HfO4V [P21/c] | vdW-DF (remark: doubtful: it includes the strain energy of another functional's geometry) | formation energy per atom -3.06 eV per atom
AuCu2La [R3m] | PBEsol | formation energy per atom -0.32 eV per atom
Cl4KOOs [C2/m], 2D sheet, 1 ML | r2SCAN+D3(BJ) | formation energy per atom -1.20 eV per atom
Rh2InP [Pmmn] | PET-OMAD-S (machine-learned potential) | formation energy per atom -0.68 eV per atom
AsPdSr [P63/mmc] | MACE-MPA-0 (machine-learned potential) | formation energy per atom -0.97 eV per atom
AgBaMg2Si [I4mm] | r2SCAN | formation energy per atom -0.32 eV per atom
Cu5Al [P-62m] | PBEsol | formation energy per atom -0.14 eV per atom
CN4NbW4 [P3m1] | r2SCAN+SOC | formation energy per atom -0.34 eV per atom
Ag4Ge2HgS7 [Cc] | PET-OMat-S (machine-learned potential) | formation energy per atom -0.23 eV per atom
BiGaTe2 [R-3m] | PET-MAD-S 1.6 (machine-learned potential) | formation energy per atom -0.23 eV per atom
La3STe2 [P-3m1] | r2SCAN+SOC (remark: doubtful: it includes the strain energy of another functional's geometry) | formation energy per atom -2.02 eV per atom
ordered VSnS2.5Se1.5 [Cm], 2D sheet, 1 ML | rVV10 | formation energy per atom -0.48 eV per atom
GeIn2Te [I-42d] | HSE06 | formation energy per atom -0.22 eV per atom
C2Y3 [R-3m] | vdW-DF3-opt2 (remark: doubtful: it includes the strain energy of another functional's geometry) | formation energy per atom -0.38 eV per atom
LaIr2In2 [I4/mmm] | PET-MAD-S 1.6 (machine-learned potential) | formation energy per atom -0.58 eV per atom
Co5Rh4 [I4/mmm] | MS1 (remark: doubtful: it includes the strain energy of another functional's geometry) | formation energy per atom -0.04 eV per atom
Be4O7Se [R3] | MACE-MPA-0 (machine-learned potential) | formation energy per atom -1.21 eV per atom
Ni2SnZr [Fm-3m] | SevenNet-l3i5 (machine-learned potential) | formation energy per atom -0.51 eV per atom
CuIr4Ni5Pt4 [P-1] | HSE06 (remark: doubtful: it includes the strain energy of another functional's geometry) | formation energy per atom -0.08 eV per atom
LaAuAl3Ga3 [P4mm] | r2SCAN-L (remark: doubtful: it includes the strain energy of another functional's geometry) | formation energy per atom -0.44 eV per atom
Au5Sn [R32] | PBEsol | formation energy per atom -0.06 eV per atom [experiment: formation enthalpy -0.0601 eV/atom (ζ′, hcp)]
Ga3PSb2 [P3m1] | PBEsol | formation energy per atom -0.15 eV per atom
NiY2Zn [Fm-3m] | TPSS | formation energy per atom -0.32 eV per atom
ordered Mg0.25Hg0.25Zn0.5Te [I-4] | LDA | formation energy per atom -0.44 eV per atom